DFT results

PtScSi in Pnma was studied in isotropic Eliashberg theory in r2SCAN, where its superconducting Tc within the isotropic approximation to Eliashberg theory equals 0.3 K.
Within isotropic Eliashberg theory in r2SCAN, Ga6Er in P4/nbm is found to have a superconducting Tc within the isotropic approximation to Eliashberg theory of 0.8 K.
Within isotropic Eliashberg theory in r2SCAN, CaAl3 in P63/mmc (spin-orbit: if heavy) is found to have a superconducting Tc within the isotropic approximation to Eliashberg theory of 1.8 K.
Within Eliashberg theory (on r2SCAN's linear response, with PBEsol's spin-orbit correction), BiNb9 in P4/mmm (spin-orbit: if heavy) is found to have a superconducting Tc within the isotropic approximation to Eliashberg theory of 8.2 K, a r2SCAN superconducting critical temperature from the anisotropic Eliashberg equations with any spin–orbit coupling (SOC) correction applied of 8.4 K, an EPC constant λ of 0.94, a r2SCAN logarithmically averaged phonon energy ħω_log, with the spin-orbit coupling correction if any of 13.2 meV, a Sommerfeld coefficient γ (r2SCAN, SOC-corrected where applicable) of 42.81 mJ/(mol K²) and a London magnetic penetration depth of the defect-free crystal (r2SCAN plus any SOC correction) of 60 nm.
Zr4N3H in Pm-3m was studied in isotropic Eliashberg theory in r2SCAN, where its superconducting Tc within the isotropic approximation to Eliashberg theory equals 11.2 K.
Li3Mo2N4 in R-3m (spin-orbit: if heavy) was studied in isotropic Eliashberg theory in r2SCAN, where its superconducting Tc within the isotropic approximation to Eliashberg theory equals 1.1 K.
Pb2In in P-3m1 (spin-orbit: if heavy) was studied in Eliashberg theory (on r2SCAN's linear response, with PBEsol's spin-orbit correction), where its superconducting Tc within the isotropic approximation to Eliashberg theory equals 8.1 K, its r2SCAN superconducting critical temperature from the anisotropic Eliashberg equations with any spin–orbit coupling (SOC) correction applied equals 8.2 K, its EPC constant λ equals 2.46, its r2SCAN logarithmically averaged phonon energy ħω_log, with the spin-orbit coupling correction if any equals 3.7 meV, its Sommerfeld coefficient γ (r2SCAN, SOC-corrected where applicable) equals 12.64 mJ/(mol K²) and its London magnetic penetration depth of the defect-free crystal (r2SCAN plus any SOC correction) equals 49 nm.
Within Eliashberg theory (on r2SCAN's linear response, with PBEsol's spin-orbit correction), Be2Ir in I4/mmm (spin-orbit: if heavy) is found to have a superconducting Tc within the isotropic approximation to Eliashberg theory of 0.5 K, a r2SCAN superconducting critical temperature from the anisotropic Eliashberg equations with any spin–orbit coupling (SOC) correction applied of 0.6 K, an EPC constant λ of 0.40, a r2SCAN logarithmically averaged phonon energy ħω_log, with the spin-orbit coupling correction if any of 27.2 meV, a Sommerfeld coefficient γ (r2SCAN, SOC-corrected where applicable) of 1.95 mJ/(mol K²) and a London magnetic penetration depth of the defect-free crystal (r2SCAN plus any SOC correction) of 39 nm.
Within isotropic Eliashberg theory in r2SCAN, Li3BO in R-3m (spin-orbit: if heavy) is found to have a superconducting Tc within the isotropic approximation to Eliashberg theory of 8.3 K.
Within isotropic Eliashberg theory in PBEsol, Nb2TaHfC2N2 in I4/mmm is found to have a superconducting Tc within the isotropic approximation to Eliashberg theory of 16.6 K.
Zr7N6H2 in R-3m was studied in isotropic Eliashberg theory in PBEsol, where its superconducting Tc within the isotropic approximation to Eliashberg theory equals 3.3 K.
WTaGe in Ima2 (spin-orbit: if heavy) was studied in Eliashberg theory (on r2SCAN's linear response, with PBEsol's spin-orbit correction), where its superconducting Tc within the isotropic approximation to Eliashberg theory equals 4.0 K, its r2SCAN superconducting critical temperature from the anisotropic Eliashberg equations with any spin–orbit coupling (SOC) correction applied equals 4.3 K, its EPC constant λ equals 0.72, its r2SCAN logarithmically averaged phonon energy ħω_log, with the spin-orbit coupling correction if any equals 12.5 meV, its Sommerfeld coefficient γ (r2SCAN, SOC-corrected where applicable) equals 6.42 mJ/(mol K²) and its λL (clean limit) equals 69 nm.